Computed values

the intermediate in the aqueous cleavage of the Si-C bond of SiF3-CH2Si(OH)3 (a cluster model of SiC or SiCO) by HF, 3 further explicit waters, etchant at 1 mol/L, associative path; at this point: adduct; B3LYP-D4/C-PCM; d(Si–C) for the bond to the leaving group 1.869 Å
second transition state in the aqueous oxidation of the Si-C bond of Si(OH)F2-CH2SiH3 (a cluster model of SiC or SiCO) by H2O2, 3 further explicit waters, etchant at 1 mol/L, multistep oxidation; at this point: C-O forms, Si-C breaks, O-O breaks and H transfer; B3LYP-D4/C-PCM; d(Si–C) for the bond to the leaving group 1.980 Å; imaginary frequency magnitude 532 1/cm
gas-phase ligand exchange between SiH(CH3)2(N(CH3)2) and AlH3 to give SiH2(CH3)(N(CH3)2) and AlH2(CH3); ωB97X-D3(BJ); first reactant's reacting Si–C bond length 1.87 Å; first-reactant Mayer bond order for the Si–C bond that undergoes reaction 1.12; net charge on the Si atom in reactant 1 by Hirshfeld partitioning 0.39 e; R_Al–H (reacting bond in reactant 2) 1.59 Å; Mayer bond index for the Al-H bond that reacts in the second reactant 0.95; Al Hirshfeld charge (reactant 2) 0.49 e
intermediate in the aqueous oxidation of the Si-C bond of Si(OSiH3)2(OH)-CH3 (a cluster model of a low-k organosilicate) by H2O2, 3 further explicit waters, etchant at 1 mol/L, multistep oxidation; at this point: adduct; B3LYP-D4/C-PCM; d(Si–C) for the bond to the leaving group 1.878 Å
transition state of the gas-phase ligand exchange Mo(CH2CHCH2)Cp(CO)2 + SiCl4 → MoCpCl(CO)2 + SiCl3CH2CHCH2, singlet path; ωB97X-D3(BJ); incipient Si–C bond distance 1.89 Å; Mayer bond order of the developing silicon–carbon bond 0.98
the intermediate in the aqueous oxidation of the Si-C bond of Si(OH)2F-CH3 (a cluster model of a low-k organosilicate) by H2SO5, 3 further explicit waters, etchant at 1 mol/L, its parts already together, multistep oxidation; at this point: adduct; B3LYP-D4/C-PCM; d(Si–C) for the bond to the leaving group 1.857 Å
the second intermediate in the aqueous cleavage of the Si-C bond of SiF3-CH2SiH3 (a cluster model of SiC or SiCO) by NH2O⁻, 3 further explicit waters, etchant at 1 mol/L, associative path; at this point: adduct; B3LYP-D4/C-PCM; d(Si–C) for the bond to the leaving group 1.904 Å
gas-phase protonolysis TS for SiClI(CH3)2 + HI → SiClI2CH3 + CH4, singlet path; ωB97X-D3(BJ); length of the Si-C bond being cleaved 2.15 Å; Mayer bond index of the breaking Si···C bond 0.61; length of the H-I bond being cleaved 2.14 Å; Mayer bond index of the breaking H···I bond 0.34; incipient Si–I bond distance 3.04 Å; Mayer bond order of the developing silicon–iodine bond 0.42